Cu4MgScSn2 [P4/mmm]
functional: r2SCAN
partial DOS of Sc 3d states at EF per eV and Sc atom: 0.73
partial DOS of Cu 3d states at EF per eV and Cu atom: 0.050
partial DOS of Sn 5s states at EF per eV and Sn atom: 0.022
partial DOS of Sn 5p states at EF per eV and Sn atom: 0.15

AlCo4 [I4/m]
functional: r2SCAN
partial DOS of Co 3d states at EF per eV and Co atom: 0.65
partial DOS of Al 3p states at EF per eV and Al atom: 0.21